Simulation summary

crystal & space group & theory & result \\
\hline
VTi6O12 & P-1, triclinic & r²SCAN+U shifted to the HSE06 gap & static index of refraction (electronic only) 2.61; ε_∞ 6.82; refractive index n (λ = 589 nm) 2.25; long-wavelength refractive-index anisotropy 0.237; birefringence Δn at 589 nm 0.446; direct absorption onset at α = 1 μm⁻¹ 1.16 eV \\
CrTlP2S7 & C2, monoclinic & r2SCAN & 6s-projected electron count per Tl site in the occupied bands 2.0; band center ε_6s − E_VBM of occupied Tl states -4.11 eV; 6p-projected electron count per Tl site in the occupied bands 0.7; 3d-projected electron count per Cr site in the occupied bands 4.7; band center ε_3d − E_VBM of occupied Cr states -1.79 eV; 3p-projected electron count per P site in the occupied bands 2.8 \\
PdCo2Nb2 & P4/mbm, tetragonal & r2SCAN & ω_p 2.83 eV; v_F,rms 2.79 ×10⁵ m/s; product of resistivity and mean free path 18.9 ×10⁻¹⁶ Ω m²; minimum unscreened plasma frequency 2.48 eV; largest principal plasma frequency 3.42 eV; product of resistivity and electron mean free path along the most favourable axis 15.1 ×10⁻¹⁶ Ω m² \\
UBaCsCl6 & P-31c, trigonal & r²SCAN+U & average Bader charge of Cs 0.90 e; average Bader charge of Ba 1.63 e; average Bader charge of U 2.14 e; average Bader charge of Cl -0.78 e \\
Al2PtCa & R3m, rhombohedral & r2SCAN & wavelength of the reflectance dip 680 nm; dip reflectivity R_dip 55 % \\
La6Pt2Se3S & C2/m & r²SCAN+rVV10 & 5d-projected electron count per La site in the occupied bands 2.0; E_F-referenced center of mass of the occupied La 5d partial DOS -2.97 eV; 4f-projected electron count per La site in the occupied bands 0.2; E_F-referenced center of mass of the occupied La 4f partial DOS -2.77 eV; 5d-projected electron count per Pt site in the occupied bands 8.9; E_F-referenced center of mass of the occupied Pt 5d partial DOS -3.74 eV \\
FrSb & P212121, orthorhombic & r²SCAN+rVV10 & 5s-projected electron count per Sb site in the occupied bands 1.8; band center ε_5s − E_VBM of occupied Sb states -8.69 eV; 5p-projected electron count per Sb site in the occupied bands 3.8; band center ε_5p − E_VBM of occupied Sb states -1.79 eV \\
MnFe3Sn2(PO4)6 & R3 & r²SCAN+U & computed min. direct gap 0.81 eV; computed band gap with SOC 0.72 eV \\